Computed values

Task: estimate the a collision-limit estimate on ωB97M(2)//PBE0-D3(BJ) with Lindemann falloff result for the gas-phase reaction Al(N(CH3)2)2(acac) → Al(N(CH3)2)(CH3N)(acac) + CH3 (acac: acetylacetonate) (remark: not checked against measurements).
Answer: common logarithm of an upper bound to k in s⁻¹ at 300 °C, N2 bath gas at 100 Pa -13.7

Q: What does ωB97M-V//r2SCAN+rVV10 give for the reaction O-Hf(C5H5)(NMe2)2* + H2 → O-HfH(C5H5)(NMe2)* + HNMe2 (co-reactant's ligand exchange; following O-H* + HfCp(NMe2)3 → O-Hf(C5H5)(NMe2)2* + HNMe2; the grafted Hf is bonded to one O of the surface) on hydroxylated α-cristobalite SiO2(101) with 4.9 single silanols per nm² (slab model with a 1.63 nm² lateral cell) (remark: not checked against measurements; other bonds change too)?
A: The reaction energy ΔE, separated reactants → separated products is 0.93 eV, the reaction energy excluding product desorption (separated reactants to adsorbed products) is -0.10 eV and the desorption energy E_des (gaseous product) is 1.04 eV.

Q: What does HSE06 on r2SCAN+rVV10 geometries give for a stack of 5 WSe2 monolayers arranged as AbA CaC AcA CbC BcB (stacking sequence read from the bottom up, capital letters denote anions) (remark: not checked against measurements)?
A: The conduction band minimum at 0.53 of the way along Γ–K relative to the top vacuum level is -3.647 eV, the fraction of the CBM state localized on layer 1 from the bottom is 8 %, the fraction of the CBM state localized on layer 2 from the bottom is 31 %, the fraction of the CBM state localized on layer 3 from the bottom is 37 %, the fraction of the CBM state localized on layer 4 from the bottom is 18 % and the fraction of the CBM state localized on layer 5 from the bottom is 6 %.

Task: estimate the r2SCAN meta-GGA result for planar-constrained hexagonal h-AlN with 16.7% of the cations replaced by Lu (in-plane cell vectors of the wurtzite phase's (0001) plane scaled by -2% biaxial strain, one special quasi-random Al40Lu8N48 cell) (remark: the same calculation in HSE06 missed its lab check).
Answer: calculated bandgap (counting any defect levels) 2.9 eV

Task: estimate the optB88-vdW//rev-vdW-DF2 result for the reaction cyclo[CH2CH2CH2CHCH]* → cyclo[CH2CH2CHCHCH]* + H* on Co(0001) (remark: not checked against measurements).
Answer: energy change of the surface reaction, each species adsorbed on its own -0.04 eV

Task: estimate the r2SCAN meta-GGA result for an In atom (bonded to 5 O; 3.63 Å from the defect) at interstitial H (charge +1; as a hydroxyl; nearest metals Ga at 2.4 Å, In at 2.7 Å, Ga at 2.8 Å, Ga at 3.0 Å and In at 3.2 Å) in amorphous In-Ga oxide (In:Ga = 2:1) (remark: such values missed their lab check, which had only other elements; a learned potential made the glass).
Answer: C_Q(¹¹⁵In) 256 MHz and quadrupolar asymmetry parameter η_Q 0.52

Q: What does r2SCAN+rVV10//rev-vdW-DF2 give for the elementary step HCO* + * → CO* + H* on tetragonal WSi2(112) with Si termination (remark: not checked against measurements)?
A: The energy change of the surface reaction, each species adsorbed on its own is 0.20 eV.

Q: What does r2SCAN-D4//rev-vdW-DF2 give for gaseous HfC10H30N6Si in the saturated vapor over solid Hf2(C6H18N4Si)2(NMe2)4 (C6H18N4Si has SMILES CN(C)[Si]([N-2])(N(C)C)N(C)C) (molecular crystal, space group P21/c, Z = 2 in the primitive cell) (remark: the same calculation in rev-vdW-DF2 missed its lab check on differences between like compounds; melting and decomposition are ignored; this method overstates metal-organics' vapor pressures, on average over tenfold)?
A: The molar fraction at a saturation vapour pressure of 1 Torr is 1e-16.